[r²SCAN+rVV10] BiBO₃ [#5]: ΔH_f = -2.02 eV atom⁻¹